{"compound": "Cs4CaF6", "space_group": "R-3c", "method": "r2SCAN+rVV10", "shear modulus [GPa]": 13, "Young's modulus [GPa]": 35}
{"compound": "HfCoAs", "space_group": "Pnma", "system": "(210) surface plane, no spin", "method": "r²SCAN", "work function [eV]": 4.14}
{"compound": "NiMo17N36", "space_group": "R3m", "system": "(10-14) surface plane", "method": "r²SCAN", "remark": "perhaps lowered by a distortion", "surface energy [J/m2]": 2.10}
{"compound": "tetragonal TiRh", "method": "r2SCAN+rVV10", "remark": "the magnetic order is undecided", "largest atomic moment [μB]": 0.26, "magnetisation [T]": 0.00, "size of the spin polarisation at Fermi level [%]": 0.00, "lead of parallel spins over the best other order [meV per magnetic atom]": -1.6}